Ag2CuAsO4 [P1], Mo_{Ag} by r²SCAN, against HSE06's band edges => photon energy ħω_max at the maximum of the defect emission band 0.00 eV, classical capture barrier 0.01 eV
zinc-blende AlP, Ag_{Al} by r²SCAN, against HSE06's band edges => photon energy ħω_max at the maximum of the defect emission band 0.47 eV, classical capture barrier 0.32 eV
tetragonal AgInS2, vanadium-on-Ag substitution by r²SCAN, against HSE06's band edges => photon energy ħω_max at the maximum of the defect emission band 0.49 eV, classical capture barrier 0.19 eV